Computed values

DD-RSH-CAM run on ZrO2 [P4_2/nmc], substitutional iridium impurity at the zirconium site finished: nearest-neighbour distance dNN of Ir (neighbour: O), charge -3 = 1.99 Å, Δr(Ir) from the lattice site, q = -3 = 1.26 Å